{"formula": "single silicon adatom on a bare NiAl(110) surface", "xc": "r2SCAN+rVV10", "shortest distance to an Ni atom at the transition state of the lowest-barrier hop [Å]": 2.16, "height h at the TS of the most favorable hop, above the top atom of the clean surface [Å]": 1.81, "Bader partial charge at the lowest-barrier hop's transition state [e]": -0.08, "absolute value of the Hirshfeld-projected spin moment on the adatom, easiest-hop TS [μ_B]": 0.00}